Computed values

W2TiC2Si (Cm) by r2SCAN+D3(BJ) => volume 12 Å³/atom
BaSrSn2Te4 (No. 10) by mBEEF => volume 37 Å³/atom